Computed values

compound  space group  system  functional  result
xenon  Fm-3m  pressure: 4 GPa  rVV10  hole effective mass (harmonic mean over directions) 0.745 m₀; Hill shear modulus 10.97 GPa; aggregate Young's modulus Y (VRH) 28.96 GPa; elastic stiffness coefficient c11 34.60 GPa; elastic stiffness coefficient c12 22.90 GPa
GdSCl  P4/nmm  -  LDA  largest on-site spin moment 6.886 μB